We ran GGA-PBEsol on the point defect Li_{Ga} (site 1 of 3) in Ga4AgBa2Ge3 in C222 (1 in 12) and found that its electronic DOS in a window of about ±0.4 eV centered on the Fermi energy is 0.329 states/eV per atom.

When Cu substituting for Zn (site 2 of 2) in Zr4NiZn3 in P4/mmm (1 in 12) is calculated with HSE (remark: doubtful: the cells may differ in a second way, such as a distortion that only some of them made, so their differences needn't come from the stated change), the electronic DOS in a window of about ±0.4 eV centered on the Fermi energy is 0.555 states/eV per atom.

When the point defect v_{Ti}⁰ in ordered TiV4Ge0.5Si2.5 in P1 (32-atom cell) is calculated with r²SCAN, the electronic DOS in a window of about ±0.4 eV centered on the Fermi energy is 0.722 states/eV per atom.

We ran r2SCAN+SOC on SrAuSi in P-6m2 (remark: doubtful) and found that its electronic DOS in a window of about ±0.4 eV centered on the Fermi energy is 0.480 states/eV per atom.

We ran N12-SX on WMoPtAl9 in P312 and found that its electronic DOS in a window of about ±0.4 eV centered on the Fermi energy is 0.361 states/eV per atom.

We ran r2SCAN+SOC on TiTaCo5Pt in Pmm2 and found that its electronic DOS in a window of about ±0.4 eV centered on the Fermi energy is 0.811 states/eV per atom.

When the point defect Zn_{Ge} in L12 Fe3Ge (12.5% Zn) is calculated with GGA-PBEsol, the electronic DOS in a window of about ±0.4 eV centered on the Fermi energy is 0.799 states/eV per atom, the spin polarization P close to the Fermi level is -47.99 %, the total spin magnetic moment of the cell is 51.6 Bohr magnetons and the highest spin magnetic moment among all atomic sites is 2.235 Bohr magnetons.

When MoTi5C6 in C2/m is calculated with r²SCAN, the electronic DOS in a window of about ±0.4 eV centered on the Fermi energy is 0.272 states/eV per atom.

We ran BEEF-vdW on the point defect V_{N}⁰ (next to 3 Hf and 3 Zr) in Zr2Hf2N3 in P-1 (28-atom cell) and found that its electronic DOS in a window of about ±0.4 eV centered on the Fermi energy is 0.419 states/eV per atom.

We ran rVV10 on the point defect Tc_{Mn} in CoMnO4 in C2/m (1 in 6) and found that its electronic DOS in a window of about ±0.4 eV centered on the Fermi energy is 0.505 states/eV per atom, its spin polarization P close to the Fermi level is 61.96 %, its total spin magnetic moment of the cell is 12 Bohr magnetons and its highest spin magnetic moment among all atomic sites is 2.511 Bohr magnetons.

We ran r2SCAN+SOC on BiCa2Sb in R3m and found that its electronic DOS in a window of about ±0.4 eV centered on the Fermi energy is 0.225 states/eV per atom.

When the point defect Hf_{Ti} in PtNb2Ti in P42/mmc (1 in 8) is calculated with GAM, the electronic DOS in a window of about ±0.4 eV centered on the Fermi energy is 0.959 states/eV per atom.

When the point defect V_{Al}⁰ (11-fold site) in Al4CoIr2 in R-3m (28-atom cell) is calculated with r²SCAN, the electronic DOS in a window of about ±0.4 eV centered on the Fermi energy is 0.535 states/eV per atom.

When Ba2RuRhGe2 in P-4m2 is calculated with HSE, the electronic DOS in a window of about ±0.4 eV centered on the Fermi energy is 0.450 states/eV per atom.

We ran HSE on the point defect Sn_{Si} (4-fold site) in PdCoGe2Si2 in R3m (1 in 8) and found that its electronic DOS in a window of about ±0.4 eV centered on the Fermi energy is 0.217 states/eV per atom.

We ran GGA-PBEsol on the point defect Ag_{Au} in AuNiY in P21/c (1 in 8) and found that its electronic DOS in a window of about ±0.4 eV centered on the Fermi energy is 0.654 states/eV per atom.